DFT results

InGa3Al2P2As4 [P1] (+2% uniaxial strain along [100]) was studied in PET-OMat-S (machine-learned potential), where its energy relative to the unstrained cell equals 2.726 meV/atom and its uniaxial stress, positive in tension equals 1.907 GPa. rhombohedral AuLi5Cl6 [R3, #146] (+2.4% uniaxial strain parallel to [0001]) was studied in DFT (PBE), where its energy relative to the unstrained cell equals 0.868 meV/atom and its uniaxial stress, positive in tension equals 0.626 GPa. monoclinic Ti2Nb2MoN5 [Cm, #8] (+2.4% biaxial strain parallel to (001)) was studied in PET-OMAD-S (machine-learned potential), where its energy relative to the unstrained cell equals 15.25 meV/atom and its mean in-plane stress, positive in tension equals 9.685 GPa. A two-dimensional crystal of Sb2Ge3O9 (uniaxial strain of +1% in the sheet plane, transverse to the shortest primitive vector) was studied in SevenNet-l3i5 (machine-learned potential), where its energy relative to the unstrained cell equals 0.172 meV/atom and its uniaxial stress, positive in tension equals 0.173 N/m.